DFT results

Compound & Case & Method & Remark & Result \\
\hline
wurtzite AlN with Sc on 41.7% of the cation sites, with the dopants filling adjacent basal planes in turn & stress-free, Al28Sc20N48 cell, uniform polarization reversal through the layered hexagonal structure & HSE06 on r2SCAN+rVV10 geometries & not checked against measurements & energy barrier for polarization reversal 52.8 meV per formula unit \\
ZrO$_{2}$:(Gd,Ta) in the polar Pca2₁ phase, on 12.5% and 12.5% of cation sites respectively & stress-free, single Zr$_{24}$Gd$_{4}$Ta$_{4}$O$_{64}$ special quasirandom structure, collective polarization reversal through the nonpolar tetragonal intermediate & DFT-LDA & not checked against measurements & energy barrier for polarization reversal 27.0 meV per formula unit; relative energy of the reversed state (initial state = 0, dopants not redistributed) -2.1 meV per formula unit; half the switched polarization along c 55.0 μC/cm2 \\
wurtzite GaN with Mg on 4.17% of the cation sites and O on 4.17% of the anion sites & stress-free, one quasi-random Ga46Mg2N46O2 cell, uniform polarization reversal through the layered hexagonal structure & GGA-PBEsol & not checked against measurements & energy barrier for polarization reversal 425.6 meV per formula unit; relative energy of the reversed state (initial state = 0, dopants not redistributed) 0.4 meV per formula unit \\
Zn/Ti co-substituted wurtzite AlN with cation-site fractions of 4.17% Zn and 4.17% Ti & zero stress, single Al$_{44}$Zn$_{2}$Ti$_{2}$N$_{48}$ SQS, lowest-energy unconstrained switching path found, 48 f.u. reversed & r2SCAN meta-GGA & not checked against measurements & energy barrier for polarization reversal 84.2 meV per formula unit \\
HfO$_{2}$ in the polar orthorhombic Pca2_1 phase & (001)-oriented film under +2% epitaxial (biaxial) strain, coherent switching by the shift-across (SA) path through Pbcm & HSE06 on r2SCAN+rVV10 geometries & not checked against measurements & energy barrier for polarization reversal 208.5 meV per formula unit \\
polar orthorhombic Hf$_{0.5}$Zr$_{0.5}$O$_{2}$ (space group 29) with cation-site Yb at 6.25% and compensating O vacancies on 1.56% of the O sublattice & unstressed, one Hf$_{15}$Zr$_{15}$Yb$_{2}$O$_{63}$ SQS, uniform polarization inversion, SA-type oxygen displacement across the cation planes, Pbcm structure on the path & HSE06 on r2SCAN+rVV10 geometries & not checked against measurements & energy barrier for polarization reversal 180.1 meV per formula unit \\
wurtzite Al$_{0.75}$Sc$_{0.25}$N containing 12.5 at.% lutetium relative to total cations & zero external stress, single Al$_{30}$Sc$_{12}$Lu$_{6}$N$_{48}$ SQS cell, concerted ferroelectric switching via layered hexagonal geometry & GGA-PBEsol & not checked against measurements & energy barrier for polarization reversal 65.6 meV per formula unit; relative energy of the reversed state (initial state = 0, dopants not redistributed) 6.8 meV per formula unit; half the switched polarization along c 102.1 μC/cm2 \\
Pca21-phase HfO$_{2}$ with Ce on 6.25% of cation sites, the Ce dopants taking adjacent cation planes normal to the polar phase's c axis in succession & Hf$_{30}$Ce$_{2}$O$_{64}$ cell, zero applied stress, homogeneous P reversal with polar → spacer and spacer → polar layer transformation & GGA-PBEsol & not checked against measurements; another path to the same state is lower & energy barrier for polarization reversal 80.9 meV per formula unit \\
polar orthorhombic ZrO$_{2}$ (space group 29) with cation-site Al at 6.25% and compensating O vacancies on 1.56% of the O sublattice & zero stress, single Zr$_{30}$Al$_{2}$O$_{63}$ SQS, lowest-energy unconstrained switching path found, 32 f.u. reversed & r2SCAN+rVV10 & not checked against measurements & energy barrier for polarization reversal 23.9 meV per formula unit \\
polar orthorhombic Hf$_{0.5}$Zr$_{0.5}$O$_{2}$ (space group 29) with cation-site Mg at 6.25% and compensating O vacancies on 3.12% of the O sublattice & stress-free, single Hf$_{15}$Zr$_{15}$Mg$_{2}$O$_{62}$ special quasirandom structure, collective polarization reversal through the nonpolar tetragonal intermediate & r2SCAN+rVV10 & not checked against measurements; the tetragonal structure is distorted & energy barrier for polarization reversal 32.9 meV per formula unit; relative energy of the reversed state (initial state = 0, dopants not redistributed) 6.0 meV per formula unit; half the switched polarization along c 45.5 μC/cm2 \\
wurtzite Al0.75Sc0.25N with Y on 16.7% of the cation sites & (0001) film at -3% biaxial strain, one quasi-random Al28Sc12Y8N48 cell, uniform polarization reversal through the layered hexagonal structure & GGA-PBEsol & not checked against measurements & energy barrier for polarization reversal 365.3 meV per formula unit; relative energy of the reversed state (initial state = 0, dopants not redistributed) -2.9 meV per formula unit \\
ZrO$_{2}$:Si (polar orthorhombic, Pca2_1) with Si on 3.12% of cation sites and 1.56% of O sites vacant, the vacancies uncompensated & stress-free, one SQS (Zr$_{31}$SiO$_{63}$), homogeneous switching, polar layers become spacers and spacers become polar & r2SCAN+rVV10 & not checked against measurements & energy barrier for polarization reversal 38.2 meV per formula unit; relative energy of the reversed state (initial state = 0, dopants not redistributed) 27.9 meV per formula unit; half the switched polarization along c 48.5 μC/cm2 \\